With RPBE, we obtain for a (111) slab of Nb5Mo5Si6 [Cm] (slab: large) a CO adsorption energy using the revised PBE functional of Hammer, Hansen and Nørskov of -2.241 eV. With RPBE, we obtain for the (10-12) surface of RhB [P63/mmc] (slab: large) a CO adsorption energy using the revised PBE functional of Hammer, Hansen and Nørskov of -1.156 eV. With RPBE, we obtain for a (105) slab of Mn2Pd3 [I4/mmm] a CO adsorption energy using the revised PBE functional of Hammer, Hansen and Nørskov of -0.91 eV, a COOH adsorption energy using the revised PBE functional of Hammer, Hansen and Nørskov of -0.37 eV and a CO adsorption energy minus COOH adsorption energy using the RPBE functional of -0.54 eV. Calculations on a (100) slab of antiperovskite Ni3InN with RPBE yield a CO adsorption energy using the revised PBE functional of Hammer, Hansen and Nørskov of -1.24 eV. With RPBE, we obtain for LaMg4Pd2 [P42/mnm] (remark: −0.79 eV on another face) a CO adsorption energy using the revised PBE functional of Hammer, Hansen and Nørskov of -1.287 eV. With RPBE, we obtain for W2Si [Fddd] a CO adsorption energy using the revised PBE functional of Hammer, Hansen and Nørskov of -1.948 eV. With RPBE, we obtain for the (101) surface of MoBe12 [I4/mmm] a CO adsorption energy using the revised PBE functional of Hammer, Hansen and Nørskov of -1.81 eV. Calculations on a (111) slab of Pd3Se4 [Fd-3m] with RPBE yield a CO adsorption energy using the revised PBE functional of Hammer, Hansen and Nørskov of -0.94 eV, a COOH adsorption energy using the revised PBE functional of Hammer, Hansen and Nørskov of -0.27 eV and a CO adsorption energy minus COOH adsorption energy using the RPBE functional of -0.67 eV. With RPBE, we obtain for a (110) slab of Hf2Nb3Si4 [P21/c] a CO adsorption energy using the revised PBE functional of Hammer, Hansen and Nørskov of -1.90 eV. With RPBE, we obtain for Ti3NbC4 [Cmmm] (remark: −1.09 eV on another face) a CO adsorption energy using the revised PBE functional of Hammer, Hansen and Nørskov of -0.686 eV. Calculations on the (100) surface of Ca2PtCu [P21/m] with RPBE yield a CO adsorption energy using the revised PBE functional of Hammer, Hansen and Nørskov of -0.90 eV. With RPBE, we obtain for the (0001) surface of Sr2IrZn [R3m] (slab: large) a CO adsorption energy using the revised PBE functional of Hammer, Hansen and Nørskov of -1.15 eV. Calculations on a (110) slab of Mg2Rh [I4/mmm] with RPBE yield a CO adsorption energy using the revised PBE functional of Hammer, Hansen and Nørskov of -1.96 eV. Calculations on a (112) slab of Mo2N [I41/amd] with RPBE yield a CO adsorption energy using the revised PBE functional of Hammer, Hansen and Nørskov of -1.44 eV. Calculations on Zr6N5 [C2/m] with RPBE yield a CO adsorption energy using the revised PBE functional of Hammer, Hansen and Nørskov of -2.698 eV. Calculations on a (0001) slab of PtB [R-3m] (slab: large) with RPBE yield a CO adsorption energy using the revised PBE functional of Hammer, Hansen and Nørskov of -1.64 eV. Calculations on Cu19Sn16 [P1] with RPBE (remark: −0.54 eV and −0.75 eV on other faces) yield a CO adsorption energy using the revised PBE functional of Hammer, Hansen and Nørskov of -0.55 eV. Calculations on the (111) surface of Ti2ZnGa [P4/mmm] with RPBE yield a CO adsorption energy using the revised PBE functional of Hammer, Hansen and Nørskov of -1.63 eV. Calculations on a (11-21) slab of YRhSn [P-62m] with RPBE yield a CO adsorption energy using the revised PBE functional of Hammer, Hansen and Nørskov of -1.55 eV. Calculations on a (0001) slab of Hf2ZrC2 [R-3m] with RPBE yield a CO adsorption energy using the revised PBE functional of Hammer, Hansen and Nørskov of -2.445 eV. With RPBE, we obtain for In3Sn [C2/m] (remark: relaxed again to a volume 11% larger than its try's) a CO adsorption energy using the revised PBE functional of Hammer, Hansen and Nørskov of 0.00 eV, a COOH adsorption energy using the revised PBE functional of Hammer, Hansen and Nørskov of 0.32 eV and a CO adsorption energy minus COOH adsorption energy using the RPBE functional of -0.32 eV. With RPBE, we obtain for a (10-1) slab of Hf2CuAs [P21/m] a CO adsorption energy using the revised PBE functional of Hammer, Hansen and Nørskov of -1.41 eV. Calculations on a (201) slab of ScTi3N4 [Cmmm] with RPBE yield a CO adsorption energy using the revised PBE functional of Hammer, Hansen and Nørskov of -0.361 eV. Calculations on Nb3Ni2Si [Fd-3m] with RPBE (remark: −2.91 eV and −3.45 eV on other faces) yield a CO adsorption energy using the revised PBE functional of Hammer, Hansen and Nørskov of -3.20 eV.